First-principles data

We ran DD-RSH-CAM on ordered Ge₁.₅Si₁.₅N₄ (R3, rhombohedral) and found that its calculated largest gap near EF is 5.332 eV and its calculated E_LUMO − E_HOMO is 5.332 eV. We ran DFT (r2SCAN) on Fe4Pd3Pt2 (Imm2) and found that its V/N is 14.0 Å3/atom.